With r²SCAN+rVV10, we obtain for LuMgCrS4 (Imma) a shear elastic modulus of 29 GPa and a Young's modulus of elasticity of 78 GPa.
With HSE06, we obtain for monoclinic Mg$_5$HgO$_6$ (magnesium mercury oxide) (C2/m) a calculated E$_{gap}$ of 3.0 eV.
With r2SCAN, we obtain for monoclinic Y$_4$BeI$_5$ (yttrium beryllium iodide) (C2/m) an average volume per atom of 33 Å³/atom.
Calculations on trigonal Bi$_4$As$_2$Se$_3$ (P-3m1) with HSE06 (remark: without spin-orbit coupling) yield a calculated E$_{gap}$ of 0.6 eV.
With r²SCANh, we obtain for triclinic Cd$_7$Si$_8$As$_5$P$_{12}$ (P1) (spin-restricted) an average volume per atom of 22 Å³/atom.
Calculations on monoclinic BaAs$_2$P (C2) with r²SCAN+rVV10 yield an average volume per atom of 26 Å³/atom.
With r²SCAN+U, we obtain for the (10-1) surface of CoO2 (C2/m) an E$_{ads}$(CO) on a metal or metalloid ion of -0.87 eV.
With r2SCAN, we obtain for NaCl-type SnAs a formation energy per atom of -0.1 eV per atom.
Calculations on trigonal In$_{15}$RhGe$_{16}$Te$_{48}$ (P312) with HSE06 yield a calculated E$_{gap}$ of 1.1 eV.
Calculations on a (01-12)-oriented rhombohedral Mo-Cr compound Mo$_7$Cr surface (R-3m) with r2SCAN yield a r2SCAN-calculated oxygen adsorption energy ΔE_O of -1.91 eV, a r2SCAN-calculated carbon adsorption energy ΔE_C of 0.85 eV and a r2SCAN adsorption energy of C relative to that of O of 2.766 eV.
With r²SCAN+rVV10, we obtain for monoclinic Mn$_2$NbS$_6$ (manganese niobium sulfide) (C2/m) (remark: the magnetic order is undecided) a largest site-resolved magnetic moment of 2.67 Bohr magnetons, a μ$_{0M}$ of 0.00 T, an absolute DOS spin polarization at E$_F$ of 0.00 % and a lowest energy among non-FM spin configurations, referenced to FM of -1 meV per magnetic atom.
With r2SCAN, we obtain for trigonal CaLaNi$_2$Ge$_2$ (calcium lanthanum nickel germanide) (P-3m1) an average volume per atom of 21 Å³/atom.
Calculations on monoclinic CaGeSe$_2$ (Pm) with r²SCAN+rVV10 yield a shear elastic modulus of 23 GPa and a Young's modulus of elasticity of 59 GPa.
Calculations on a (11-20)-oriented hexagonal Sr-Ac-In compound SrAcIn surface (P6$_3$/mmc) with r2SCAN yield an electron work function of 3.1 eV.
With r²SCAN+rVV10, we obtain for tetragonal Cu$_2$BeSiTe$_4$ (I-42m) a B$_0$ of 62 GPa.
With r2SCAN, we obtain for hexagonal YCo$_4$B (yttrium cobalt boride) (P6/mmm) a shear elastic modulus of 77 GPa and a Young's modulus of elasticity of 200 GPa.
Calculations on monoclinic Cu-Au-In compound Cu$_5$Au$_6$In (P2/m) with r2SCAN yield a total magnetic moment per atom of 0.0 μB/atom.
Calculations on a (111)-oriented orthorhombic Zr-Mo-Al compound ZrMoAl surface (Amm2) with r2SCAN yield a γ$_{surf}$ of 2.3 J/m2.
With r2SCAN, we obtain for tetragonal CePd2Al2 (P4/nmm) a shear elastic modulus of 18 GPa and a Young's modulus of elasticity of 50 GPa.
Calculations on the (111) surface of A15 Nb3Al (Pm-3n) with r2SCAN yield an electron work function of 3.9 eV.
Calculations on rhombohedral Ba$_2$BiIrO$_6$ (barium bismuth iridium oxide) (R-3) with r2SCAN (remark: the magnetic order is undecided) yield a largest site-resolved magnetic moment of 0.88 Bohr magnetons, a μ$_{0M}$ of 0.15 T, an absolute DOS spin polarization at E$_F$ of 100 % and a lowest energy among non-FM spin configurations, referenced to FM of -3 meV per magnetic atom.
Calculations on a dilute F dopant in δ-TaN with r2SCAN yield a volume change per F atom substituting for N of 7.6 Å^3.
With the study of a defect (r²SCAN, against HSE06's band edges), we obtain for interstitial P (P$_\text{i}$) in tetragonal BeCN$_2$ (I-4m2) a ΔH$_f$ of the defect at E$_F$ = E$_{VBM}$ + E$_g$/2 in its most favorable growth limit of 7.98 eV and an interstitial formation energy at mid-gap (elemental reference) of 5.18 eV.
With r²SCAN+rVV10, we obtain for a (10-11)-oriented C14 Laves phase YRe$_2$ surface a γ$_{surf}$ of 2.7 J/m2.
With DD-r²SCANH with spin-orbit coupling, we obtain for trigonal Mg$_2$Ga$_2$Se$_5$ (magnesium gallium selenide) (P-3m1) a minimum direct energy gap less the fundamental gap with the dielectric-dependent hybrid DD-r²SCANH of 0.00 eV.
With HSE06, we obtain for α-BaZr(PO4)2 (C2/m) a calculated lowest direct bandgap of 6.21 eV.
Calculations on a (01-12)-oriented rhombohedral Y-Re-Al compound Y$_2$ReAl$_3$ surface (R-3m) with r²SCAN+rVV10 yield an electron work function of 3.8 eV.
Calculations on monoclinic Ga$_3$AlN$_4$ (gallium aluminum nitride) (Pm) with LDA yield an average volume per atom of 11 Å³/atom.
With r2SCAN, we obtain for the (0001) surface of ScFe6Ge6 (P6/mmm) a γ$_{surf}$ of 1.4 J/m2.
Calculations on trigonal Ni-Al compound Ni$_2$Al (P-3m1) with r2SCAN yield a calculated E$_{gap}$ of 0.0 eV.
Calculations on BaZnOS (Cmcm) with r2SCAN yield a ρ of 5.33 g/cm³, an energy above the lowest-energy combination of other phases of -22 meV atom⁻¹ and a cohesion energy of 4.38 eV per atom.
Calculations on tetragonal Ba$_3$Mn$_2$S$_6$ (barium manganese sulfide) (I4/mmm) with r2SCAN yield a shear elastic modulus of 23 GPa and a Young's modulus of elasticity of 59 GPa.